Calculated properties

| compound | symmetry | system | method | remark | work function [eV] |
|---|---|---|---|---|---|
| ZrIrPtZn | I-4m2 | (100) surface, 6.1 Å film | DFT-PBEsol | - | 4.41 |
| (100) tetragonal Ag2AuSiSe4 surface | I-42m | t_film = 14.4 Å | DFT-PBEsol | - | 5.70 |
| (100) tetragonal CuRuCaSi2 surface | I-4m2 | t_film = 9.9 Å | DFT-HSE06 | - | 4.01 |
| (010) monoclinic ZrScSr2O6 surface | P21/c | t_film = 8.7 Å | DFT-HSE06 | - | 6.95 |
| Na2TcI6 | R-3 | sheet, 2 layers | rVV10 | - | 5.93 |
| Ag3Pd | - | (100)-oriented slab, t_film ≈ 12 Å, surface ∥ parent {0001}_hex, Au replacing the outermost Ag | DFT-r2SCAN | - | 5.08 |
| MnPt2Al | P4/mmm | (110) surface, 16.1 Å film | DFT-PBEsol | not the ground state | 4.76 |
| (010) orthorhombic CrMo surface | Cmmm | t_film = 12.8 Å | optB86b-vdW | - | 4.75 |